DFT results

ruthenium (space group P6_3/mmc, No. 194), cleavage along a (0001) plane doped with Cd at Ru sites, Γ_Cd = 3.95 nm⁻² (1 per 4 primitive 2D cells), cell charge q = 0, cleaved between atomic planes spaced by 2.13 Å | PBEsol on rescaled r2SCAN geometries (remark: not checked against measurements; may be of another magnetic state) | Griffith work of fracture after relaxation (both fracture surfaces together): 4.63 J/m2
the reaction Hf(CH3)2* → Hf(CH3)* + CH3* on Hf/N-terminated HfN(100) | r2SCAN+rVV10//rev-vdW-DF2 (remark: the same calculation in rev-vdW-DF2 missed its lab check) | energy barrier for the surface reaction from the adsorbed initial state: 1.37 eV
H_i defect in amorphous In-Sn oxide, cation ratio In:Sn = 1:1 | DD-PBE0 (remark: a learned potential made the glass; not checked against measurements; some of its traps are shallow in r2SCAN, and may ionise in a larger cell) | standard deviation among sites of the energy of the hydroxyl form with two neighbouring trapped electrons minus that of the hydride form in the -1 charge state: 0.57 eV
amorphous-phase Y2O3, reaction Y-O + H2 → Y-H + H-O of one molecule with one Y-O bond, bond length 2.28 Å, site chosen for a low product, attacked atom Y (6 O), leaving atom O (4 Y, at 89°, 100° and 134° to the bond) | PBE0-D3(BJ) on r2SCAN+rVV10 geometries (remark: not checked against measurements; a learned potential made the glass; the search is unsure in glasses with a metal) | energy of the pre-reaction complex relative to the gas-phase molecule and the bare glass: 0.21 eV
pre-reaction complex of the gas-phase protolysis AlCl3 + HBr → AlBrCl2 + HCl, calculated as a singlet | PBE0-D3(BJ)//ωB97X-D3(BJ) (remark: not checked against measurements) | H(298 K) − ΣH(free reactants, 298 K): -37.3 kJ mol⁻¹
added Mo atom in a-Ta3N5, net charge +2, mean of per-cell minimum-energy sites | DFT (r2SCAN) (remark: this method missed its lab check; a learned potential made the glass) | nearest-neighbour distance from Mo: 2.03 Å
monoclinic gallium(III) oxide, calcium substitutional on gallium, charge 0, spin 1/2, on the Ga site with 6 O at a mean 2.00 Å, about C1 symmetry, nucleus: Ga with 6 O at 1.94 to 2.07 Å, 2.07 Å from the atom with the most spin | PBEsol on HSE06 geometries (remark: the isotropic part lacks core polarization) | isotropic hyperfine parameter a(⁶⁹Ga): -37.1 MHz | Ga-69 dipolar hyperfine constant A_dip (A∥ = A_iso + 2A_dip): -0.26 MHz
bare InAs(110), etch step *AsH2 + *AsH → *As + AsH3(g) (AsH3 forming from AsH2 and a neighbouring AsH; once the site has reacted with 3 HBr), 1.57 nm² cell | ωB97M-V//r2SCAN+rVV10 (remark: not checked against measurements; other bonds change too; the initial surface may have a lower form) | energy change of the step to separated products, at the best site found: 0.48 eV
ruthenium monosilicide (space group Pm-3m, No. 221), compressed along the [110] axis, cell otherwise free to relax | DFT (PBEsol) (remark: not checked against measurements; in r2SCAN an instability sets in before the peak) | ideal compressive strength (first maximum of the true stress): 41.3 GPa | nominal compressive strain at the stress maximum: 12.9 %
non-crystalline In-Ga oxide of metal composition In:Ga = 1:5, O atom (of a hydroxyl; neighbours Ga at 1.86 Å (which has 4 O), In at 2.32 Å (4 O); H at 0.989 Å; 0.99 Å from the defect) at interstitial H (charge -1; as a hydroxyl; nearest metals Ga at 2.4 Å, In at 2.6 Å, Ga at 2.7 Å, Ga at 2.9 Å and Ga at 2.9 Å) | DFT (r2SCAN) (remark: not checked against measurements; a learned potential made the glass; metals trap two of the electrons, and in HSE06 such forms are almost never as stable as charge +1; without the cell's charged background, about 0.2 eV higher per unit of positive charge; with the core hole its sign may differ) | initial-state O 1s core-level binding energy shift relative to the O average in the defect-free film: 0.48 eV | O 1s BE shift (initial state only, same atom, defective minus pristine): 0.59 eV
silicon, carbon–iron defect pair (C_Si–Fe_i), net magnetization 3 μB (q = +1), 2 μB (q = 0), metastable geometry for q = 0 | DD-r2SCAN (remark: the pair isn't bound at some charges) | mass-weighted structural difference ΔQ = (Σ mi ΔR_i²)^½ between charge states +1 and 0: 1.41 amu^½ Å | largest atom displacement on changing charge state, +1/0: 0.08 Å
2×1-reconstructed clean Ge(001), reaction NH3(g) → NH2* + H* (dissociative adsorption; NH2 goes to the Ge atom and H to the Sn atom) at the two atoms of one dimer (bare Ge and bare Sn), A = 2.56 nm² per surface cell | r2SCAN+rVV10 | zero-point vibrational contribution to the activation energy out of the adsorbed precursor state: -0.22 eV | ZPE contribution to the saddle-point energy relative to the separated reactants: -0.10 eV | ΔZPE_ads before reaction: 0.13 eV | zero-point vibrational energy (ZPVE) correction to the reaction energy of the product relative to the separated reactants: -0.07 eV